DFT results

PBEsol predicts that Co₃AgCu₂Au₂ (space group R3m) has a D_calc of 12.58 g/cm^3, a ⟨d_NN⟩ of 2.484 Å, a lattice parameter along the a axis of 4.220 Å, a c lattice constant of 20.69 Å and an average first-shell bond length around the Co site of 2.701 Å.

PBEsol+DMFT predicts that PbNi₂F₆ (space group P-31m) has a maximum dynamically screened moment of a d shell in the paramagnetic state of 1.931 μB and a largest unscreened (instantaneous) d-shell local moment of 1.948 μB.

HSE06+D3 gives Ar (argon) (space group Fm-3m) (at 4 GPa) a calculated direct band gap of 10.86 eV, a shear modulus (VRH average) of 7.02 GPa, a Young's modulus E in the Hill approximation of 19.12 GPa, an elastic stiffness c11 of 27.54 GPa, an elastic stiffness c12 of 20.70 GPa and an elastic stiffness c44 of 11.33 GPa. As measured, Ar (fcc, Fm-3m) at ambient pressure has a band gap of 14.19 eV. As measured, Ar (solid, Fm-3m) at ambient pressure has a shear modulus of 1 GPa (76.8 K, Hill average of single-crystal elastic constants) and a Young's modulus of 3.5 GPa (0 K).

mBJ predicts that Ba₃PbS₄ (space group P4/mmm) has a harmonic mean of the directional hole effective masses of 0.407 mₑ.